ordered Sc₀.₅In₀.₅N (space group R-3m), -1.2% biaxial strain in the (0001) plane by PET-OMAD-S (machine-learned potential) → energy relative to the unstrained cell 4.589 meV/atom, mean in-plane stress, positive in tension -5.278 GPa
Pb1 S1 Se1 Sn1 (space group P4/mmm), +2% uniaxial strain along [110], other dimensions held by PBE → energy relative to the unstrained cell 3.821 meV/atom, uniaxial stress, positive in tension 2.171 GPa
Ga5P2As2Sb (space group I-4m2), +2.4% biaxial strain in the (001) plane by GFN1-xTB (tight binding) → energy relative to the unstrained cell 7.255 meV/atom, mean in-plane stress, positive in tension 1.921 GPa
InGa6Sb7 (space group Imm2), -0.75% uniaxial strain along [010] by MACE-MPA-0 (machine-learned potential) → energy relative to the unstrained cell 0.352 meV/atom, uniaxial stress, positive in tension -0.494 GPa
Pt3 Ru7 (space group Amm2), -2.4% uniaxial strain along [001] by PET-MAD-S 1.6 (machine-learned potential) → energy relative to the unstrained cell 9.541 meV/atom, uniaxial stress, positive in tension -9.099 GPa
ordered W₀.₅Mo₀.₅S₁.₅Se₀.₅ (space group P3m1), +0.8% biaxial strain in the (0001) plane by PET-OMAD-S+D3(BJ) (machine-learned potential) → energy relative to the unstrained cell 2.047 meV/atom, mean in-plane stress, positive in tension 2.339 GPa
sigma-Ta2Al (space group P42/mnm), +1% uniaxial strain along [110] by EAM (force field) → energy relative to the unstrained cell 0.756 meV/atom, uniaxial stress, positive in tension 1.329 GPa
ordered Ga₀.₂₅In₀.₇₅N (space group P3m1), +5.4% shear strain between [11-20] and [0001] by PBE+SOC → energy relative to the unstrained cell 6.423 meV/atom, shear stress 2.488 GPa
Bi1 I1 Se1 (space group Pnma), -0.8% uniaxial strain along [010] by PBE+D3(BJ) → energy relative to the unstrained cell 0.279 meV/atom, uniaxial stress, positive in tension -0.341 GPa
Al2 La1 O6 Y1 (space group R32), +0.5% biaxial strain in the (0001) plane by PBE → energy relative to the unstrained cell 0.627 meV/atom, mean in-plane stress, positive in tension 2.173 GPa
Al1 O6 Sb1 Sr2 (space group Fm-3m), +0.75% uniaxial strain along [110] by PBE+D4 → energy relative to the unstrained cell 0.560 meV/atom, uniaxial stress, positive in tension 1.954 GPa
TiSn2S6, sheet, -1.5% biaxial strain in its plane by LDA → energy relative to the unstrained cell 5.120 meV/atom, mean in-plane stress, positive in tension -1.484 N/m
La2 Li1 Ni1 Sb4 (space group P-4m2), -1% biaxial strain in the (100) plane by MACE-MPA-0 (machine-learned potential) → energy relative to the unstrained cell 1.773 meV/atom, mean in-plane stress, positive in tension -1.131 GPa
ordered Al₀.₅Ga₁.₅O₃ (space group Cm), -0.75% biaxial strain in the (001) plane by PET-MAD-S 1.6+D3(BJ) (machine-learned potential) → energy relative to the unstrained cell 1.299 meV/atom, mean in-plane stress, positive in tension -2.777 GPa
InGa2AlSb4 (space group Pmm2), -2.4% biaxial strain in the (001) plane by r²SCAN → energy relative to the unstrained cell 9.522 meV/atom, mean in-plane stress, positive in tension -2.147 GPa
Lu1 N3 Sc2 (space group Immm), +2.4% uniaxial strain along [001], other dimensions held by PBE (remark: doubtful) → energy relative to the unstrained cell 7.886 meV/atom
ordered Zr₀.₂₅Ti₀.₇₅Si₀.₇₅Ge₀.₂₅ (space group Pm), +0.8% biaxial strain in the (001) plane by PET-OMat-S (machine-learned potential) → energy relative to the unstrained cell 1.552 meV/atom, mean in-plane stress, positive in tension 1.915 GPa
S1 Se3 Sn1 Zr1 (space group P3m1), -1% biaxial strain in the (0001) plane by LDA → energy relative to the unstrained cell 1.997 meV/atom, mean in-plane stress, positive in tension -1.441 GPa
MoSTe (space group R3m), +2% uniaxial strain along [1-100], other dimensions held by rVV10 → energy relative to the unstrained cell 4.086 meV/atom, uniaxial stress, positive in tension 2.914 GPa
PtAl2 (space group I4/mmm), -3% biaxial strain in the (001) plane, other dimensions held by PET-OMat-S (machine-learned potential) → energy relative to the unstrained cell 29.35 meV/atom, mean in-plane stress, positive in tension -11.03 GPa
Cd1 Hg1 Te3 Zn1 (space group P3m1), -0.8% uniaxial strain along [11-20] by PBE → energy relative to the unstrained cell 0.278 meV/atom, uniaxial stress, positive in tension -0.304 GPa
ordered Li₃OCl₀.₅Br₀.₅ (space group P4/mmm), +2% biaxial strain in the (001) plane, other dimensions held by r²SCAN → energy relative to the unstrained cell 3.687 meV/atom, mean in-plane stress, positive in tension 2.364 GPa
ordered Ge₀.₆₂₅Si₀.₃₇₅ (space group P3m1), +1.6% uniaxial strain along [1-100], other dimensions held by SevenNet-0 (machine-learned potential) → energy relative to the unstrained cell 1.811 meV/atom, uniaxial stress, positive in tension 1.604 GPa
MnP-type NiSi, -1% biaxial strain in the (001) plane by PET-MAD-S 1.6 (machine-learned potential) → energy relative to the unstrained cell 1.872 meV/atom, mean in-plane stress, positive in tension -2.571 GPa